First-principles data

formula	system	functional	remark	⁶⁹Ga isotropic HFC constant [MHz]	smallest-magnitude ⁶⁹Ga A-tensor principal value [MHz]	intermediate-magnitude principal component of the gallium-69 hyperfine interaction [MHz]	principal ⁶⁹Ga hyperfine coupling constant of largest magnitude [MHz]
Ga2O3 with an amorphous structure	Ga atom (neighbours O at 1.82, 1.89 and 1.92 Å; nearest metal Ga at 3.10 Å; 1.92 Å from the defect) with the most spin in its sphere at an O vacancy (charge +1; the missing O was bonded to 3 Ga; nearest metals Ga at 1.9 Å, Ga at 2.0 Å, Ga at 2.2 Å, Ga at 3.1 Å and Ga at 3.3 Å)	HSE06 on r2SCAN geometries	not checked against measurements; a learned potential made the glass; this method's Ga and In couplings were 30 to 70% too small in two measured radicals; the isotropic part lacks core polarization; this form is never the stable one in HSE06	2735	2661	2662	2881